1. Pt6Ag5 (space group C2/m), (100) surface, 22.1 Å film: HSE12 calculated band gap Eg 0.0 eV
2. Cs₂LiTlCl₆ (space group Fm3̄m), neutral chlorine vacancy (V_Cl), 30-atom supercell: LDA (remark: doubtful: the moment doesn't fit the electron count, so bands are partly filled on this k-mesh) M_tot per cell 0.776 μ_B, max. atomic spin moment ms 0.249 μ_B
3. KCr4O8 (space group I4/m), neutral N interstitial, 26-atom cell: HSEsol M_tot per cell 17 μ_B, max. atomic spin moment ms 2.246 μ_B
4. La₂Y₂Zn₃Ga (space group R3m): PET-OMat-S (machine-learned potential) mean atomic volume 25 Å³ per atom
5. W3Si5C8 (space group Cm), Al substituting for Si (site 5 of 5), 1 in 10: vdW-DF2 density of electronic states g(E) within roughly 0.4 eV on either side of the Fermi level 0.204 states/eV per atom
6. GaAl₅PAs₅ (space group Pmm2): r2SCAN lattice parameter a 3.990 Å, b lattice parameter 3.992 Å, unit cell dimension c 16.91 Å
7. La₂PdNiCu (space group P2₁/m): PET-OMat-S (machine-learned potential) (remark: without LO-TO splitting) highest Γ-point phonon frequency 155 1/cm
8. SrAu4ZnIn, (100) film, about 7 Å thick, with Cu for the outermost Au: HISS work function 4.0 eV
9. HfAgGe₂ (space group P4/nmm): PBEsol density of electronic states g(E) within roughly 0.2 eV on either side of the Fermi level 0.391 states/eV per atom, Hill shear modulus 65.86 GPa, Hill-averaged Young's modulus 168.0 GPa, C11 198.5 GPa, C12 107.9 GPa, C13 85.94 GPa
10. ordered Zr₀.₅Ti₁.₅C (space group P3̄m1), neutral titanium vacancy (V_Ti), 36-atom supercell: r2SCAN+D3(BJ)-ATM (remark: doubtful: the average over energy may be far from the value at the Fermi level itself, and can even change the other way) density of electronic states g(E) within roughly 0.4 eV on either side of the Fermi level 0.757 states/eV per atom
11. Sr₃Au₂Ga₄ (space group C2/m): PBEsol elastic Debye temperature θD 209.0 K
12. Cu2ZnSiSe4 (space group Pmn21), B substituting for Si, 1 in 4: HSE06 ΔE_sub 1.7 eV